First-principles data

| crystal | space group | system | functional | result |
|---|---|---|---|---|
| monoclinic HfO2 | P21/c | N on O's site next to N on O's site, charge +1, at a 3-fold site of O, C1 symmetry, local vibrational mode: the only one, mainly a stretch of N-N | r2SCAN | modal KE fraction on the other defect N 0.51; fractional contribution of one of the defect's two nitrogen atoms to the kinetic energy of the mode 0.49 |
| 4H-SiC | - | C-Ga pair (C_i–Ga_Si), 4H polytype, charge +1, Cs symmetry, local vibrational mode: the only one, mainly a stretch of C-C | r2SCAN | kinetic energy distribution (KED) fraction for the C atom in the defect 0.51; fraction of the mode's kinetic energy on one C atom 1.25 Å from the defect C atom 0.49; inclination to the c axis of the motion of the carbon atom in the defect 36 ° |
| diamond cubic Si | - | C-B pair (C_i–B_Si), charge 0, C2v symmetry, local vibrational mode: the 4th highest of 4 | r2SCAN | kinetic energy distribution (KED) fraction for the B atom in the defect 0.18; kinetic energy distribution (KED) fraction for the C atom in the defect 0.17; kinetic energy fraction of the mode localized on the larger contributor of the 2 Si neighbors at 1.87 Å from the defect C 0.16; lesser of the fractional contributions to the mode kinetic energy from the 2 Si neighbours 1.87 Å away from the C of the defect 0.16; kinetic energy fraction of the mode localized on the larger contributor of the 2 Si neighbors at 2.04 Å from the defect B 0.05; lesser of the fractional contributions to the mode kinetic energy from the 2 Si neighbours 2.04 Å away from the B of the defect 0.05 |
| low quartz (SiO2) | - | S-N pair (S_O–N_O), charge +1, C1 symmetry, local vibrational mode: the only one, in a phonon gap | r2SCAN | kinetic energy distribution (KED) fraction for the N atom in the defect 0.76; kinetic energy distribution (KED) fraction for one silicon atom 1.77 Å from the defect's nitrogen 0.08; kinetic energy distribution (KED) fraction for one silicon atom 1.76 Å from the defect's nitrogen 0.08; inclination to the c axis of the motion of the nitrogen atom in the defect 56 ° |
| hexagonal GaN | - | H-Si pair (H_i–Si_Ga), charge 0, Cs symmetry, local vibrational mode: the 10th highest of 11, in a phonon gap | r2SCAN | kinetic energy distribution (KED) fraction for the 3rd most contributing of 3 N atoms located 1.82 Å from the defect Si 0.03; inclination to the c axis of the motion of the silicon atom in the defect 87 ° |